r2SCAN run on Y3Pt4Ge2 [C2/m] finished: L* = 72, a* (CIELAB colour) = 8, CIELAB yellow-blue coordinate b* = 1, CIELAB chroma C* = 8
r2SCAN run on Hf3PdCu2Al3 [P-62m, #189] finished: L* = 77, a* (CIELAB colour) = 0.00, CIELAB yellow-blue coordinate b* = 1, CIELAB chroma C* = 1
r2SCAN run on Cu3Ag4 [I4/mmm, #139] finished: L* = 90, a* (CIELAB colour) = 4, CIELAB yellow-blue coordinate b* = 15, CIELAB chroma C* = 15
r2SCAN run on PdCuAl2 [P4/mmm, #123] finished: L* = 79, a* (CIELAB colour) = -2, CIELAB yellow-blue coordinate b* = -2, CIELAB chroma C* = 3
r2SCAN run on SrMg2PtIn [I4mm, #107] finished: L* = 85, a* (CIELAB colour) = 0.00, CIELAB yellow-blue coordinate b* = 11, CIELAB chroma C* = 11
r2SCAN run on PdAu8Al2 [C2/m, #12] finished: L* = 84, a* (CIELAB colour) = 2, CIELAB yellow-blue coordinate b* = 9, CIELAB chroma C* = 9
r2SCAN run on HfPd5 [Cmmm, #65] finished: L* = 79, a* (CIELAB colour) = -2, CIELAB yellow-blue coordinate b* = -4, CIELAB chroma C* = 4
r2SCAN run on WRu2Ir [Ama2] finished: L* = 83, a* (CIELAB colour) = -1, CIELAB yellow-blue coordinate b* = -1, CIELAB chroma C* = 1
r2SCAN run on NpRh3Zn2 [P-3m1, #164] finished: L* = 79, a* (CIELAB colour) = -1, CIELAB yellow-blue coordinate b* = 2, CIELAB chroma C* = 3
r2SCAN run on Au2PbBi [Amm2] finished: L* = 86, a* (CIELAB colour) = 1, CIELAB yellow-blue coordinate b* = 3, CIELAB chroma C* = 3
r2SCAN run on Ca4Pt3 [R-3m] finished: L* = 78, a* (CIELAB colour) = -1, CIELAB yellow-blue coordinate b* = -6, CIELAB chroma C* = 6
r2SCAN run on HfPd9Sb2 [P4/mmm, #123] finished: L* = 82, a* (CIELAB colour) = -2, CIELAB yellow-blue coordinate b* = 4, CIELAB chroma C* = 4
r2SCAN run on BaRh4Si4 [I4/m, #87] finished: L* = 77, a* (CIELAB colour) = 1, CIELAB yellow-blue coordinate b* = 5, CIELAB chroma C* = 5
r2SCAN run on Ba2Zn5Al3 [P-4m2, #115] finished: L* = 81, a* (CIELAB colour) = -3, CIELAB yellow-blue coordinate b* = 3, CIELAB chroma C* = 4
r2SCAN run on Ca2MgPd3As4 [P-4m2, #115] finished: L* = 64, a* (CIELAB colour) = 9, CIELAB yellow-blue coordinate b* = 2, CIELAB chroma C* = 10
r2SCAN run on MoAl3 [Immm, #71] finished: L* = 77, a* (CIELAB colour) = -1, CIELAB yellow-blue coordinate b* = -1, CIELAB chroma C* = 1